Simulation summary

[r2SCAN] PdTl₂F₅ (P4/mmm), neutral palladium self-interstitial (Pdᵢ), supercell size: 32 atoms: max. displacement of host atoms = 0.161 Å